Simulation summary

Task: estimate the r²SCAN+rVV10 result for ZrFe4Au (F-43m) (remark: doubtful: it includes the strain energy of another functional's geometry).
Answer: formation enthalpy -0.2 eV per atom

Q: What does r²SCAN give for Ag2HgGeTe4 (I-4)?
A: The formation enthalpy is -0.1 eV per atom.

Task: estimate the HSE06 result for CdSiTeO6 (P312).
Answer: formation enthalpy -1.6 eV per atom

Task: estimate the r²SCAN result for BeO (P42/mnm).
Answer: formation enthalpy -3.0 eV per atom
In experiments on BeO (P63mc), the formation enthalpy is -611 kJ/mol (from combustion enthalpy of the element).

Task: estimate the LDA result for lanthanum palladium aluminum germanide (LaPdAl4Ge2) (R-3m) (remark: doubtful: it includes the strain energy of another functional's geometry).
Answer: formation enthalpy -0.6 eV per atom

Q: What does PBEsol give for MoSiC2 (R3m)?
A: The formation enthalpy is 0.3 eV per atom.

Q: What does PET-OMAD-S+D3(BJ) (machine-learned potential) give for ordered Ga0.75Al0.25As0.25Sb0.75 (Cm)?
A: The formation enthalpy is -0.1 eV per atom.

Q: What does r²SCAN give for PbSn2ZnSe2S2 (Cm)?
A: The formation enthalpy is -0.6 eV per atom.